First-principles data

Within BEEF-vdW, a Fe(Ta) center (next to 5 Se and 1 Te) in W₂Ta₂Se₇Te (space group No. 6) (on 1 of 4 sublattice sites) is found to have an electronic DOS in a window of about ±0.4 eV centered on the Fermi energy of 0.352 states/eV per atom, a spin polarization near the Fermi level of 19.88 % and a largest atomic spin magnetic moment of 1.606 μ_B.
Within GGA-PBEsol, Cd substituting for In (site 1 of 2) in Pd12CuIn3 (space group P4/mmm) (1 in 6) is found to have an electronic DOS in a window of about ±0.4 eV centered on the Fermi energy of 0.834 states/eV per atom.
A (110) film of ZrAu2Ga (about 9 Å thick, with Ag for the outermost Au) was studied in GGA-PBEsol, where its electronic DOS in a window of about ±0.2 eV centered on the Fermi energy equals 0.605 states/eV per atom.
Within rSCAN, BeCd₅S₃Te₃ (space group No. 8) is found to have a computed E_g of 1.18 eV.
A Ga(Zr)⁰ center in GaZr₂Sb₃ (space group No. 115) (24-atom supercell) was studied in SCAN+rVV10, where its electronic DOS in a window of about ±0.4 eV centered on the Fermi energy equals 0.472 states/eV per atom.
Within r²SCAN, a Gaᵢ⁰ center in Ga₃Cu₂Zr₂ (space group No. 11) (28-atom simulation cell, with respect to the elemental phases) is found to have an E_f of 1.10 eV.
Within GGA-PBEsol, a V(Pd)⁰ center (site 1 of 3) in Pd₃Fe (space group No. 139) (32-atom supercell) is found to have an electronic DOS in a window of about ±0.4 eV centered on the Fermi energy of 0.875 states/eV per atom, a spin polarization near the Fermi level of -40.27 %, a total spin magnetic moment of the cell of 33.37 μ_B and a largest atomic spin magnetic moment of 3.314 μ_B.
the B19 PtTi (110) surface (space group No. 51) (4.7 Å slab) was studied in HSE, where its workfunction equals 4.58 eV.
Within HSE, the IrBa₃O₆ (010) surface (space group No. 12) (6.0 Å slab) (remark: not the ground state) is found to have a CBM depth below vacuum of 2.41 eV.
La2Ir2Pt2P3 (space group I-4m2) was studied in GGA-PBEsol, where its formation enthalpy equals -1.18 eV atom⁻¹.
Within r²SCAN, Rh substituting for Zr (8-fold site) in Zr3GeO8 (space group I-42m) (1 in 6) is found to have a total spin magnetic moment of the cell of 1 μ_B and a largest atomic spin magnetic moment of 0.543 μ_B.
OsSbTe (space group P21/c) was studied in r²SCAN, where its lattice constant a equals 6.663 Å, its cell length b equals 6.565 Å, its c equals 6.731 Å, its mass density equals 10.82 g cm⁻³, its average nearest-neighbor distance equals 2.633 Å and its interaxial angle β in the conventional cell equals 113.6 °. Experimentally, OsSbTe (P21/c) has a density of 10.96 g/cm³ (arsenopyrite type, 298 K, X-ray density).